Calculated properties

PBE gives the vanadium tin carbide V4SnC3 (P63/mmc) a G-modulus of 99 GPa and a Young's modulus (Y) of 256 GPa.

r2SCAN+U predicts that the strontium magnesium molybdenum oxide SrMg2Mo3O12 (R-3c) has an E_f of -2.46 eV per atom.

HSE06 gives the lead mercury fluoride PbHgF4 (R-3m) a calculated bandgap of 3.35 eV.

r²SCAN gives Cs4Pu3O12 (I4/mmm) an E_f of -2.32 eV per atom.

r2SCAN+U predicts that VFe2O3F3 (P1) has a ρ of 4.58 g cm⁻³ and a decomposition energy (negative if stable) of 92 meV/atom.

r²SCAN predicts that the lithium manganese fluoride LiMn2F6 (P42/mnm) has an E_f of -2.95 eV per atom.

HSE06 predicts that the thorium titanium oxide ThTiO4 (I41/a) has a calculated minimum direct energy gap of 5.62 eV, a ρ of 7.33 g cm⁻³ and a decomposition energy (negative if stable) of 23 meV/atom.

r²SCAN gives Li11Ni2N5 (P1) a maximum atomic magnetic moment μ_max of 1.12 μB, a saturation magnetization of 0.00 T and a FM stabilisation energy against the most favourable competing order of -33 meV per magnetic atom.

the Wannier-Mott model (on r2SCAN's masses and permittivity) gives the beryllium gallium sulfide BeGa2S4 (I-4) (remark: by the Wannier-Mott model) a calculated electron–hole binding energy counted in the optical gap E_opt of 0.09 eV.

r2SCAN+U gives the actinium nickel chromium oxide Ac2NiCrO6 (I4/m) an E_AFM − E_FM at the same geometry of 17.0 meV per magnetic atom, a change in E_AFM − E_FM per 1% volume expansion of -0.22 meV per magnetic atom, a volume change on going from antiparallel to parallel spin order of -0.03 % and a moment magnitude with parallel spin alignment relative to that with antiparallel alignment of 1.02.

r²SCAN predicts that Ho4OsCu3 intermetallic (Cm) has a ρ of 10.34 g cm⁻³ and a Fermi-level density of states of 0.649 per eV per atom.

r²SCAN predicts that lanthanum zinc titanate (P21/c) has a net magnetic moment μ of 0.00 Bohr magnetons per atom.